r2SCAN meta-GGA run on thorium nitride bromide (ThNBr) (P4/nmm, tetragonal), (001) surface plane finished: surface energy γ = 0.1 J/m2
r2SCAN+rVV10 run on Ag2GeS3 (Cmc21), (010) surface finished: surface energy γ = 0.4 J/m2
r2SCAN+rVV10 run on GaSn2Bi (01-15) surface (R3m, rhombohedral) finished: surface energy γ = 0.7 J/m2
r2SCAN meta-GGA run on Pt5Ge (010) surface (C2/m, monoclinic) finished: surface energy γ = 1.4 J/m2